crystal, case, method, remark, Bader charge of the reacting S atom at the transition state [e], Bader charge of the reacting Ru atom at the transition state [e], Bader charge of the reacting C atom at the transition state [e]
a-SiO2 in the dried state (surface concentration of free OH: 1.4/nm²) with Si sites that are strained and exposed, "reaction [C4H9S]* + Ru(tmm)(CO)3 → [C4H9S]Ru(tmm)(CO)2* + CO (Ru(tmm)(CO)3 = tricarbonyl(trimethylenemethane)ruthenium) at a full inhibitor layer of butanethiol (bound by BuSH → C4H9S* + H*; 0.7 per nm²), slab cell with a surface area of 1.45 nm²", r2SCAN+rVV10, an unconfirmed saddle; one patch of a glass that a learned potential made; the slab has a lower form, -0.78, 0.84, 1.12